DFT results

With GW (G₀W₀@PBE), we obtain for InGaPAs (P3m1) (-2% uniaxial strain along [0001]) a calculated smallest direct gap of 0.591 eV. Calculations on SnO2 (P6222, No. 180) with DFT (LDA) yield a density of 3.759 g/cm³, a mean distance to the nearest neighbour of 1.920 Å, a lattice constant a of 5.928 Å, a lattice constant c of 6.564 Å and a mean distance from the Sn site to its 4 nearest neighbours of 1.920 Å. When SnO2 (cassiterite, P42/mnm) is measured, the density is 6.95 g/cm³ (single crystal).